Computed values

| compound | space group | case | functional | remark | mean electron effective mass [electron masses] |
|---|---|---|---|---|---|
| Fr₂AgBiBr₅Cl | I4mm | - | r²SCAN+D3(BJ)-ATM | - | 0.31 |
| SrPdO3 | Cmcm | - | r2SCAN | doubtful | 1.34 |
| ScYAl₂N₄ | P2/m | - | TM | doubtful | 0.35 |
| Cd₄SnSiO₈ | F-43m | - | r2SCAN | - | 0.23 |
| Rb₃Li₂I₅ | Immm | - | LDA | - | 0.28 |
| CaPbCdO₂Br₂ | Cm | - | mTASK | doubtful | 0.82 |
| NbSe₂H | R3m | - | rev-vdW-DF2 | - | 0.60 |
| Mg₂SiSe₄ | Fd-3m | - | r2SCAN | - | 0.12 |
| Al₂CO | R-3m | - | PBEsol | - | 0.28 |
| ScAuO₂ | P6₃/mmc | (0001) in-plane biaxial strain of +1% | PBEsol | doubtful | 0.77 |
| MgGa₂GeN₄ | Pmm2 | - | r2SCAN | - | 0.20 |
| RbMgBiBr₆ | P312 | - | AM05 | doubtful: it relaxed to a cell whose proportions differ from the given one's by over 8% | 0.97 |
| Hg8S6TeSe | Pm | - | HSE06 | doubtful: the gap is so narrow that the bands may be inverted | 0.03 |
| K₂ZnPbO₄ | P2/m | - | mBJ | - | 0.54 |
| AlPSnS | P3m1 | - | LDA | - | 0.42 |
| Ga₃AlAs₂Sb₂ | Pmm2 | - | HSE06 | doubtful | 0.14 |
| CdAl₄P₄Te | R3m | - | r2SCAN | - | 0.35 |
| K2SnBr4 | C2/m | - | PBEsol | - | 0.59 |
| K₅NaO₂S | Cm | - | PBEsol | - | 0.36 |
| PbAl₂HfSe₆ | R-3 | - | LAK | doubtful | 0.69 |
| MgZnCd₂Se₄ | Cm | - | LAK | - | 0.16 |
| CsK₂Br₃ | P-3m1 | - | PBEsol | - | 0.37 |
| LiGaS₂ | I-42d | - | HSEsol | - | 0.33 |
| ScGe₂NbO₆ | Amm2 | - | PBEsol | - | 0.98 |
| NaLi₂AuI₄ | I-42m | - | r2SCAN | - | 0.38 |
| CaBiTe₃ | C2/m | - | r2SCAN | - | 0.63 |
| TaMnCoAl | F-43m | - | r2SCAN | - | 1.05 |
| BaYTe₂F | P4/mmm | - | AM05 | - | 0.24 |
| YHf₂TaO₈ | I-4m2 | - | HSE06 | doubtful | 1.36 |
| YPb₂BiO₆ | C2/m | - | r2SCAN | - | 0.52 |
| PdPtAgS₃ | C2/m | - | r2SCAN | doubtful | 0.27 |
| BiTeF | P63mc | - | optPBE-vdW | doubtful | 0.29 |